Calculated properties

r²SCAN+U predicts that the bismuth manganese indium oxide BiMnInO6 in P-31c, no. 163 has an oxygen electric field gradient (Vzz) of -11.6 ×10²¹ V/m², a quadrupole asymmetry parameter for oxygen of 0.20, a modulus of the oxygen nuclear quadrupole coupling e²Qq/h of 7.16 MHz and a highest-frequency O NQR line of 2.13 MHz.

r²SCAN gives the barium palladium arsenide BaPd5As3 in Cmcm, no. 63 a barium electric field gradient (Vzz) of 6.68 ×10²¹ V/m², a quadrupole asymmetry parameter for barium of 0.04, a modulus of the barium nuclear quadrupole coupling e²Qq/h of 38.1 MHz and a highest-frequency Ba NQR line of 19.1 MHz.

r²SCAN predicts that ZnSbBO5 in C2/c, no. 15 has a zinc electric field gradient (Vzz) of 12.5 ×10²¹ V/m², a quadrupole asymmetry parameter for zinc of 0.90, a modulus of the zinc nuclear quadrupole coupling e²Qq/h of 36.8 MHz, a highest-frequency Zn NQR line of 9.89 MHz, an antimony electric field gradient (Vzz) of -5.79 ×10²¹ V/m² and a quadrupole asymmetry parameter for antimony of 0.88.

r²SCAN gives the calcium lanthanum tantalum nitride Ca2LaTaN4 in Pmn21, no. 31 a calcium electric field gradient (Vzz) of -2.07 ×10²¹ V/m², a quadrupole asymmetry parameter for calcium of 0.69, a modulus of the calcium nuclear quadrupole coupling e²Qq/h of 2.04 MHz, a highest-frequency Ca NQR line of 0.415 MHz, a lanthanum electric field gradient (Vzz) of -5.96 ×10²¹ V/m² and a quadrupole asymmetry parameter for lanthanum of 0.30.

r²SCAN predicts that the actinium rhodium hydride AcRhH6 in R-3m, no. 166 has an actinium electric field gradient (Vzz) of 13.6 ×10²¹ V/m², a quadrupole asymmetry parameter for actinium of 0.00, a rhodium electric field gradient (Vzz) of -2.86 ×10²¹ V/m², a quadrupole asymmetry parameter for rhodium of 0.00, a hydrogen electric field gradient (Vzz) of 1.04 ×10²¹ V/m² and a quadrupole asymmetry parameter for hydrogen of 0.33.

r²SCAN gives the Y-Sc-Cu-Ga compound YSc2Cu2Ga2 in R-3m, no. 166 a copper electric field gradient (Vzz) of 5.10 ×10²¹ V/m², a quadrupole asymmetry parameter for copper of 0.00, a modulus of the copper nuclear quadrupole coupling e²Qq/h of 27.1 MHz, a highest-frequency Cu NQR line of 13.6 MHz, a gallium electric field gradient (Vzz) of 4.07 ×10²¹ V/m² and a quadrupole asymmetry parameter for gallium of 0.00.

r²SCAN+rVV10 gives Y5AsSe5 in C2/m, no. 12 an arsenic electric field gradient (Vzz) of 1.87 ×10²¹ V/m², a quadrupole asymmetry parameter for arsenic of 0.52, a modulus of the arsenic nuclear quadrupole coupling e²Qq/h of 14.0 MHz and a highest-frequency As NQR line of 7.32 MHz.

r²SCAN predicts that the La-Cu-Sn compound La3Cu2Sn4 in C2/m, no. 12 has a copper electric field gradient (Vzz) of 3.05 ×10²¹ V/m², a quadrupole asymmetry parameter for copper of 0.64, a modulus of the copper nuclear quadrupole coupling e²Qq/h of 16.2 MHz and a highest-frequency Cu NQR line of 8.66 MHz.

r²SCAN+rVV10 predicts that HgCd2SeS2 in Cmc21 has a cadmium electric field gradient (Vzz) of 1.67 ×10²¹ V/m², a quadrupole asymmetry parameter for cadmium of 0.04, a selenium electric field gradient (Vzz) of -5.66 ×10²¹ V/m², a quadrupole asymmetry parameter for selenium of 0.96, a sulfur electric field gradient (Vzz) of 2.49 ×10²¹ V/m² and a quadrupole asymmetry parameter for sulfur of 0.20.

r²SCAN gives Ba2Zn3As2O2 in I4/mmm, no. 139 a barium electric field gradient (Vzz) of -1.63 ×10²¹ V/m², a quadrupole asymmetry parameter for barium of 0.00, a modulus of the barium nuclear quadrupole coupling e²Qq/h of 9.28 MHz, a highest-frequency Ba NQR line of 4.64 MHz, an arsenic electric field gradient (Vzz) of 1.80 ×10²¹ V/m² and a quadrupole asymmetry parameter for arsenic of 0.00.

r²SCAN predicts that Ti2PdC in Cmcm has a palladium electric field gradient (Vzz) of 3.07 ×10²¹ V/m², a quadrupole asymmetry parameter for palladium of 0.07, a modulus of the palladium nuclear quadrupole coupling e²Qq/h of 49.0 MHz, a highest-frequency Pd NQR line of 14.7 MHz, a carbon electric field gradient (Vzz) of 0.78 ×10²¹ V/m² and a quadrupole asymmetry parameter for carbon of 0.41.

r²SCAN gives Ba3AuIn in Fmmm an indium electric field gradient (Vzz) of -4.65 ×10²¹ V/m², a quadrupole asymmetry parameter for indium of 0.86, a modulus of the indium nuclear quadrupole coupling e²Qq/h of 86.9 MHz and a highest-frequency In NQR line of 13.6 MHz.

r²SCAN+rVV10 gives the barium sulfide Ba4S in Pm-3m, no. 221 a sulfur electric field gradient (Vzz) of 0.00 ×10²¹ V/m².

r²SCAN+rVV10 predicts that C14H32MgN10O16 in P-1, no. 2 has a magnesium electric field gradient (Vzz) of -0.43 ×10²¹ V/m², a quadrupole asymmetry parameter for magnesium of 0.87, a modulus of the magnesium nuclear quadrupole coupling e²Qq/h of 2.09 MHz and a highest-frequency Mg NQR line of 0.565 MHz.

r²SCAN predicts that Y2Au3Ga in Pmm2 has a gallium electric field gradient (Vzz) of 12.2 ×10²¹ V/m², a quadrupole asymmetry parameter for gallium of 0.13, a modulus of the gallium nuclear quadrupole coupling e²Qq/h of 50.2 MHz and a highest-frequency Ga NQR line of 25.2 MHz.

r²SCAN+rVV10 gives KHgScCl6 in P-31c a potassium electric field gradient (Vzz) of -0.26 ×10²¹ V/m², a quadrupole asymmetry parameter for potassium of 0.00, a modulus of the potassium nuclear quadrupole coupling e²Qq/h of 0.375 MHz, a highest-frequency K NQR line of 0.187 MHz, a scandium electric field gradient (Vzz) of -0.32 ×10²¹ V/m² and a quadrupole asymmetry parameter for scandium of 0.00.

r²SCAN+rVV10 predicts that the lithium thallium zinc chloride LiTlZnCl4 in P21/m, no. 11 has a zinc electric field gradient (Vzz) of 2.89 ×10²¹ V/m², a quadrupole asymmetry parameter for zinc of 0.75, a modulus of the zinc nuclear quadrupole coupling e²Qq/h of 8.54 MHz and a highest-frequency Zn NQR line of 2.35 MHz.

r²SCAN predicts that PdAsS in Pca21, no. 29 has an arsenic electric field gradient (Vzz) of 13.7 ×10²¹ V/m², a quadrupole asymmetry parameter for arsenic of 0.16, a modulus of the arsenic nuclear quadrupole coupling e²Qq/h of 103 MHz, a highest-frequency As NQR line of 51.9 MHz, a sulfur electric field gradient (Vzz) of 7.37 ×10²¹ V/m² and a quadrupole asymmetry parameter for sulfur of 0.23.

r²SCAN+rVV10 predicts that C16H24Mn2N2O10 in P-1, no. 2 has a nitrogen electric field gradient (Vzz) of -7.85 ×10²¹ V/m², a quadrupole asymmetry parameter for nitrogen of 0.06, a modulus of the nitrogen nuclear quadrupole coupling e²Qq/h of 3.88 MHz, a highest-frequency N NQR line of 2.97 MHz, a manganese electric field gradient (Vzz) of 5.88 ×10²¹ V/m² and a quadrupole asymmetry parameter for manganese of 0.08.

r²SCAN+rVV10 predicts that LaAtBr2 in P21/m, no. 11 has a lanthanum electric field gradient (Vzz) of 3.33 ×10²¹ V/m², a quadrupole asymmetry parameter for lanthanum of 0.98, a modulus of the lanthanum nuclear quadrupole coupling e²Qq/h of 16.6 MHz, a highest-frequency La NQR line of 3.18 MHz, an astatine electric field gradient (Vzz) of -19.1 ×10²¹ V/m² and a quadrupole asymmetry parameter for astatine of 0.94.

r²SCAN predicts that the W-Rh-Ir compound W2RhIr in Pmmm, no. 47 has a tungsten electric field gradient (Vzz) of 5.39 ×10²¹ V/m², a quadrupole asymmetry parameter for tungsten of 0.08, a rhodium electric field gradient (Vzz) of 1.11 ×10²¹ V/m² and a quadrupole asymmetry parameter for rhodium of 0.57.

r²SCAN gives Y4SiSe2S in P2/m, no. 10 a silicon electric field gradient (Vzz) of 0.19 ×10²¹ V/m², a quadrupole asymmetry parameter for silicon of 0.02, a sulfur electric field gradient (Vzz) of -1.19 ×10²¹ V/m², a quadrupole asymmetry parameter for sulfur of 0.17, a modulus of the sulfur nuclear quadrupole coupling e²Qq/h of 2.00 MHz and a highest-frequency S NQR line of 1.01 MHz.

r²SCAN predicts that the Mg-Ga-Al compound Mg3GaAl in Immm, no. 71 has a gallium electric field gradient (Vzz) of 6.50 ×10²¹ V/m², a quadrupole asymmetry parameter for gallium of 0.63, a modulus of the gallium nuclear quadrupole coupling e²Qq/h of 26.9 MHz, a highest-frequency Ga NQR line of 14.3 MHz, an aluminum electric field gradient (Vzz) of 1.05 ×10²¹ V/m² and a quadrupole asymmetry parameter for aluminum of 0.36.

r²SCAN gives the silver palladium rhodium oxide AgPdRhO4 in Imma, no. 74 a silver electric field gradient (Vzz) of 0.46 ×10²¹ V/m², a quadrupole asymmetry parameter for silver of 0.42, a rhodium electric field gradient (Vzz) of 2.65 ×10²¹ V/m² and a quadrupole asymmetry parameter for rhodium of 0.03.